Calculated properties

PBE+D3(BJ) gives Na3AgLi4S4 [P-43m] a G_VRH of 15.22 GPa, a Young's modulus (Voigt–Reuss–Hill average) of 40.75 GPa, a highest phonon frequency at q = 0 for the cell used in the calculation of 360.5 cm⁻¹, a mixing enthalpy with respect to F-43m NaLiS and F-43m AgLiS of 5.234 meV per atom, a Poisson's ratio from the Hill-averaged bulk and shear moduli of 0.338 and a speed of sound (longitudinal, polycrystalline) of 4.966 km/s.
PET-OMat-S (machine-learned potential) gives TiIrSi2 [Pmc21] a G_VRH of 53.24 GPa, a Young's modulus (Voigt–Reuss–Hill average) of 144.9 GPa, a Poisson's ratio from the Hill-averaged bulk and shear moduli of 0.360, a speed of sound (longitudinal, polycrystalline) of 5.337 km/s, an isotropic aggregate V_S of 2.494 km/s and a θ_D^el of 343.9 K.